DFT results

When the etch reaction YF3(s) + HCOOH(g) → YF2(HCOO)(g) + HF(g) of bulk crystalline YF3 (Pnma) is calculated with ωB97M-V//r2SCAN+rVV10 (remark: only r2SCAN+rVV10 has a lab check's verdict), the energy of the overall reaction per atom removed is 4.41 eV.

We ran rev-vdW-DF2//r2SCAN+rVV10 on the reaction Mg* + 2 CH3COOH(g) → Mg vacancy holding 2 H + Mg(CH3COO)2(g) at a top Mg atom (originally bonded to 5 O) on (100)-oriented MgO with a clean surface (lateral cell area of 1.41 nm²) (remark: r2SCAN+rVV10 missed its lab check on which materials etch) and found that its energy of the overall reaction per atom removed is 0.55 eV.

When the reaction Al* + 3 F* + SiH4(g) → Al vacancy + AlHF2(g) + SiH3F(g) at a top Al atom (originally bonded to 5 F) on amorphous AlF3 (1.39 nm² cell) is calculated with ωB97M-V//r2SCAN+rVV10 (remark: r2SCAN+rVV10 missed its lab check on which materials etch; one site of one small amorphous model), the energy of the overall reaction per atom removed is 4.61 eV.

We ran r2SCAN+rVV10 on the etch reaction MgCl2(s) + HNMe2(g) → MgCl(NMe2)(g) + HCl(g) of bulk MgCl2 (R-3m) and found that its energy of the overall reaction per atom removed is 4.35 eV.

We ran rev-vdW-DF2//r2SCAN+rVV10 on the etch reaction 1/2 Ga2O3(s) + 3 HCl(g) + 2 NH3(g) → GaCl3(NH3)2(g) + 1.5 H2O(g) of bulk crystalline Ga2O3 (C2/m) (remark: only r2SCAN+rVV10 has a lab check's verdict) and found that its energy of the overall reaction per atom removed is -2.11 eV.

When the reaction Zr* + 4 F* + 3 C2H6(g) → ZrF(C2H5)3(g) + 3 HF(g) at the added Zr atom (originally bonded to 6 F) on β-ZrF4(100) with one added ZrF4 unit (1.54 nm² cell) is calculated with HSE06-D3(BJ)//r2SCAN+rVV10 (remark: r2SCAN+rVV10 missed its lab check on which materials etch), the energy of the overall reaction per atom removed is 8.91 eV.

When the reaction Ag* + Cl* + 2 PMe3(g) → Ag vacancy + AgCl(PMe3)2(g) at a top Ag atom (originally bonded to 4 Cl) on AgCl(100) (1.81 nm² cell) is calculated with rev-vdW-DF2//r2SCAN+rVV10 (remark: not checked against measurements; the whole slab distorted, so it may not be the real surface), the energy of the overall reaction per atom removed is -0.15 eV.

We ran r2SCAN+rVV10 on the reaction La* + 3 F* + 2 Zn(C2H5)2(g) → La vacancy + LaF(C2H5)2(g) + 2 ZnF(C2H5)(g) at a top La atom (originally bonded to 9 F) on (0001) surface of LaF3 (lateral cell area of 1.33 nm²) (remark: this method missed its lab check on which materials etch) and found that its energy of the overall reaction per atom removed is 9.24 eV.